At the PBEsol on r²SCAN+rVV10 geometries level, a free-standing (100) slab of polar orthorhombic (Pca21) ZrO<sub>2</sub> with 6 cation layers (polar axis c, 1×2 cell, bare, doped with 1 Al for Zr and 1 interstitial H per 51 Å² cell, dopants in the outermost cation layer) (remark: not checked against measurements; the doped film is only metastable) shows an energy to incorporate Al from α-Al₂O₃ and H<sub>2</sub>O while expelling monoclinic ZrO<sub>2</sub> of -0.953 eV per Al and a ΔE<sub>vac</sub>(doped) − ΔE<sub>vac</sub>(undoped) with ΔE<sub>vac</sub> taken as dopant-side face minus far face of -0.08 eV.

At the PBEsol on r²SCAN+rVV10 geometries level, an m-HfO<sub>2</sub> (-111) slab in vacuum (P21/c, 6 cation layers) (bare, doped with 1 Al for Hf and 1 interstitial H per 44 Å² cell, dopants in the outermost cation layer) (remark: not checked against measurements) shows an energy to incorporate Al from α-Al₂O₃ and H<sub>2</sub>O while expelling monoclinic HfO<sub>2</sub> of -0.161 eV per Al and a ΔE<sub>vac</sub>(doped) − ΔE<sub>vac</sub>(undoped) with ΔE<sub>vac</sub> taken as dopant-side face minus far face of -0.29 eV.